a-In-Ga-O (cation ratio In:Ga = 1:1), O atom (bonded to 2 In and 1 Ga; to 4 In without the defect; 1.97 Å from the defect) at an O vacancy (charge +2; the missing O was bonded to 1 In and 2 Ga; nearest metals Ga at 1.8 Å, In at 2.3 Å, Ga at 2.7 Å, Ga at 2.8 Å and In at 3.2 Å) by HSE06 on r2SCAN geometries (remark: such values missed their lab check; a learned potential made the glass; includes a lasting rearrangement of the glass) => ¹⁷O NMR quadrupolar coupling parameter C_Q 3.61 MHz
amorphous form of InGaZnO4, O atom (bonded to 1 In, 1 Ga and 2 Zn; 3.38 Å from the defect) at an O vacancy (charge +2; the missing O was bonded to 2 In, 1 Ga and 1 Zn; nearest metals In at 2.3 Å, Zn at 2.4 Å, In at 2.5 Å, Ga at 2.8 Å and Zn at 3.3 Å) by HSE06 on r2SCAN geometries (remark: such values missed their lab check; a learned potential made the glass) => ¹⁷O NMR quadrupolar coupling parameter C_Q 3.07 MHz
amorphous form of In2O3, O atom (bonded to 4 In; 3.29 Å from the defect) at an O vacancy holding one H (charge +1; as H on metal; the missing O was bonded to 4 In; nearest metals In at 1.8 Å, In at 2.6 Å, In at 2.6 Å, In at 3.6 Å and In at 3.6 Å) by LAK on r2SCAN geometries (remark: such values missed their lab check; a learned potential made the glass; includes a lasting rearrangement of the glass) => ¹⁷O NMR quadrupolar coupling parameter C_Q 2.04 MHz
a-Ga-Zn-O (cation ratio Ga:Zn = 5:1), O atom (bonded to 2 Ga and 1 Zn; 2.75 Å from the defect) at an O vacancy holding two H (charge 0; as two H on metals; the missing O was bonded to 2 Ga and 2 Zn; nearest metals Zn at 1.8 Å, Ga at 2.0 Å, Ga at 2.1 Å, Zn at 2.3 Å and Ga at 3.3 Å) by LAK on r2SCAN geometries (remark: such values missed their lab check; a learned potential made the glass) => ¹⁷O NMR quadrupolar coupling parameter C_Q 5.67 MHz
non-crystalline In–Ga–Zn oxide with [In]:[Ga]:[Zn] = 1:1:4, O atom (bonded to 4 Zn; 2.76 Å from the defect) at an O vacancy holding two H (charge 0; as two H on metals; the missing O was bonded to 2 Ga and 1 Zn; nearest metals Zn at 1.9 Å, Ga at 1.9 Å, Ga at 2.1 Å, Ga at 3.0 Å and Ga at 3.1 Å) by r²SCAN (remark: such values missed their lab check; a learned potential made the glass; includes a lasting rearrangement of the glass) => ¹⁷O NMR quadrupolar coupling parameter C_Q -1.96 MHz, asymmetry parameter η of the electric field gradient tensor 0.48
non-crystalline In–Ga–Zn oxide with [In]:[Ga]:[Zn] = 10:1:1, O atom (bonded to 4 In at 2.15 to 2.21 Å), sample 1, generated by quenching, no defect introduced by LAK on r2SCAN geometries (remark: such values missed their lab check; a learned potential made the glass) => ¹⁷O NMR quadrupolar coupling parameter C_Q 1.97 MHz
non-crystalline In–Ga–Zn oxide with [In]:[Ga]:[Zn] = 3:1:1, O atom (bonded to 3 In and 1 Zn; 3.29 Å from the defect) at interstitial H (charge -1; as H on metal; nearest metals In at 1.7 Å, In at 2.1 Å, In at 3.1 Å, In at 3.5 Å and Ga at 4.0 Å) by HSE06 on r2SCAN geometries (remark: such values missed their lab check; a learned potential made the glass; usually not the lowest form at this charge; includes a lasting rearrangement of the glass) => ¹⁷O NMR quadrupolar coupling parameter C_Q -1.51 MHz
non-crystalline In–Ga–Zn oxide with [In]:[Ga]:[Zn] = 1:2:1, O atom (bonded to 1 Ga and 3 Zn at 1.86 to 2.17 Å), sample 3, generated by quenching, no defect introduced by LAK on r2SCAN geometries (remark: such values missed their lab check; a learned potential made the glass) => ¹⁷O NMR quadrupolar coupling parameter C_Q 1.69 MHz
amorphous In-Ga-Zn oxide (In:Ga:Zn = 1:3:2), O atom (bonded to 1 Ga and 3 Zn; 3.01 Å from the defect) at an O vacancy holding one H (charge -1; as H on metal; the missing O was bonded to 1 In, 1 Ga and 1 Zn; nearest metals Zn at 1.5 Å, Ga at 1.6 Å, In at 2.4 Å, Ga at 3.1 Å and Zn at 3.3 Å) by HSE06 on r2SCAN geometries (remark: such values missed their lab check; a learned potential made the glass; the structure isn't a minimum in HSE06; metals trap two of the electrons, and in HSE06 such forms are almost never as stable as charge +1) => ¹⁷O NMR quadrupolar coupling parameter C_Q -3.61 MHz
non-crystalline In–Ga–Zn oxide with [In]:[Ga]:[Zn] = 2:1:2, O atom (bonded to 2 In, 1 Ga and 1 Zn at 1.87 to 2.35 Å), sample 4, generated by quenching, no defect introduced by LAK on r2SCAN geometries (remark: such values missed their lab check; a learned potential made the glass) => ¹⁷O NMR quadrupolar coupling parameter C_Q -3.29 MHz
amorphous In-Ga-Zn oxide (In:Ga:Zn = 2:1:1), O atom (bonded to 3 In and 1 Ga; 2.86 Å from the defect) at an O vacancy (charge 0; the missing O was bonded to 1 In, 1 Ga and 1 Zn; nearest metals Ga at 1.5 Å, In at 1.9 Å, Zn at 2.5 Å, Ga at 3.4 Å and Zn at 3.5 Å) by r²SCAN (remark: such values missed their lab check; a learned potential made the glass) => ¹⁷O NMR quadrupolar coupling parameter C_Q 2.07 MHz, asymmetry parameter η of the electric field gradient tensor 0.84
non-crystalline In–Ga–Zn oxide with [In]:[Ga]:[Zn] = 3:1:2, O atom (bonded to 2 In and 2 Zn; 2.43 Å from the defect) at interstitial H (charge -1; as H on metal; nearest metals Zn at 1.8 Å, In at 1.9 Å, In at 2.8 Å, Zn at 3.1 Å and Ga at 3.3 Å) by r²SCAN (remark: such values missed their lab check; a learned potential made the glass; usually not the lowest form at this charge) => ¹⁷O NMR quadrupolar coupling parameter C_Q -2.82 MHz, asymmetry parameter η of the electric field gradient tensor 0.32
a-In-Ga-O (cation ratio In:Ga = 3:1), O atom (bonded to 4 In; 2.55 Å from the defect) at interstitial H (charge -1; as a hydroxyl; nearest metals In at 2.6 Å, Ga at 2.6 Å, In at 2.8 Å, In at 2.8 Å and In at 3.1 Å) by LAK on r2SCAN geometries (remark: such values missed their lab check; a learned potential made the glass; it may ionize in a larger cell; metals trap two of the electrons, and in HSE06 such forms are almost never as stable as charge +1; includes a lasting rearrangement of the glass) => ¹⁷O NMR quadrupolar coupling parameter C_Q 2.21 MHz
amorphous Ga-Zn oxide (Ga:Zn = 2:1), O atom (bonded to 2 Ga and 1 Zn; 2.96 Å from the defect) at an O vacancy (charge +2; the missing O was bonded to 2 Ga and 1 Zn; nearest metals Zn at 2.6 Å, Ga at 2.9 Å, Ga at 3.0 Å, Ga at 3.1 Å and Ga at 3.2 Å) by HSE06 on r2SCAN geometries (remark: such values missed their lab check; a learned potential made the glass) => ¹⁷O NMR quadrupolar coupling parameter C_Q 5.74 MHz
non-crystalline In–Ga–Zn oxide with [In]:[Ga]:[Zn] = 2:1:3, O atom (bonded to 1 In, 1 Ga and 2 Zn at 1.87 to 2.45 Å), sample 2, generated by quenching, no defect introduced by HSE06 on r2SCAN geometries (remark: such values missed their lab check; a learned potential made the glass; the sign means little, as η is near 1) => ¹⁷O NMR quadrupolar coupling parameter C_Q -4.60 MHz
amorphous Ga2O3, O atom (bonded to 3 Ga; 3.43 Å from the defect) at interstitial H (charge +1; as a hydroxyl; nearest metals Ga at 2.3 Å, Ga at 2.6 Å, Ga at 2.7 Å, Ga at 2.8 Å and Ga at 2.9 Å) by HSE06 on r2SCAN geometries (remark: such values missed their lab check; a learned potential made the glass; includes a lasting rearrangement of the glass) => ¹⁷O NMR quadrupolar coupling parameter C_Q 5.94 MHz